DFT results

- β-Si3N4 in P63/m, Ti on Si's site next to a vacancy of N, charge 0, spin 1/2, on the N site with 3 Si at a mean 1.73 Å, about Cs symmetry, nucleus: N with 3 Si at 1.73 to 1.75 Å, 3.51 Å from the atom with the most spin, mean of 2 alike: PBEsol on HSE06 geometries isotropic ¹⁴N hfcc 5.90 MHz, dipolar hyperfine coupling T of ¹⁴N (A∥ = A_iso + 2T) 1.14 MHz, ¹⁴N nuclear quadrupole coupling constant -2.21 MHz, Voronoi spin population of the atom 0.022 electrons
- wurtzite GaN in P63mc, F on N's site next to a vacancy of Ga, charge +2, spin 3/2, about Cs symmetry, nucleus: N with 3 Ga at 1.93 to 1.94 Å, with the most spin, mean of 3 alike: DD-PBE0 on HSE06 geometries (remark: a state with opposed spins is lower; the ground state is unsure) isotropic ¹⁴N hfcc 10.2 MHz, dipolar hyperfine coupling T of ¹⁴N (A∥ = A_iso + 2T) 12.9 MHz, ¹⁴N nuclear quadrupole coupling constant 4.40 MHz, Voronoi spin population of the atom 0.861 electrons
- AlN, Al monovacancy, charge 0, spin 3/2, about C3v symmetry, nucleus: N with 3 Al at 1.86 Å, 3.36 Å from the atom with the most spin: DD-PBE0 on HSE06 geometries isotropic ¹⁴N hfcc 9.92 MHz, dipolar hyperfine coupling T of ¹⁴N (A∥ = A_iso + 2T) 8.56 MHz, ¹⁴N nuclear quadrupole coupling constant 3.59 MHz, Voronoi spin population of the atom 0.548 electrons
- sinoite (Si2N2O), Si monovacancy, charge -3, spin 1/2, about C1 symmetry, nucleus: N with 2 Si at 1.63 Å, 3.0 Å from the atom with the most spin: PBEsol on HSE06 geometries isotropic ¹⁴N hfcc 14.0 MHz, dipolar hyperfine coupling T of ¹⁴N (A∥ = A_iso + 2T) 2.58 MHz, ¹⁴N nuclear quadrupole coupling constant -1.05 MHz, Voronoi spin population of the atom 0.058 electrons